First-principles data

the reaction TiNBr* → TiN* + Br* on N/Ti-terminated TiN(100) was studied in rev-vdW-DF2, where its length of the breaking Ti-Br bond in the transition state equals 4.10 Å, its magnitude of the imaginary vibrational wavenumber at the saddle point, slab kept rigid equals 15 cm^-1, its Bader charge on the adsorbate in the transition state (net) equals -0.70 e and its ZPE correction to Ea,fwd equals -0.01 eV.

Within rev-vdW-DF2, Al(CH3)2* + TiBr4* -> Al(CH3)2Br* + TiBr3* on Al-terminated Al3Ti (110) (remark: further bonds break past the saddle) is found to have a length of the breaking Ti-Br bond in the transition state of 3.61 Å, an Al-Br separation at the saddle point for the nascent bond of 2.75 Å, a magnitude of the imaginary vibrational wavenumber at the saddle point, slab kept rigid of 43 cm^-1, a Bader charge on the adsorbate in the transition state (net) of -1.58 e and a ZPE correction to Ea,fwd of 0.00 eV.